Calculated properties

Formula & System & Method & Remark & ¹⁷O a$_{iso}$ [MHz] & Oxygen-17 principal hyperfine parameter A of smallest magnitude [MHz] & ¹⁷O hyperfine coupling A$_{yy}$ (intermediate-magnitude principal value) [MHz] & Largest-magnitude principal component of the oxygen-17 hyperfine interaction [MHz] \\
\hline
amorphous Ga2O3 & O atom (neighbours Ga at 1.83 Å (which has 3 O), Ga at 1.89 Å (3 O), Ga at 2.01 Å (6 O); 2.16 Å from the defect) at an O vacancy with one H 2.9 Å away (charge 0; as H on metal; the missing O was bonded to 3 Ga; the metals nearest to the vacant site are Ga at 1.4 Å, Ga at 1.8 Å, Ga at 2.6 Å, Ga at 3.4 Å and Ga at 3.5 Å) & HSE06 on r²SCAN geometries & not checked against measurements; a learned potential made the glass; this form is never the stable one in HSE06 & -42.2 & -28.7 & -29.1 & -68.8 \\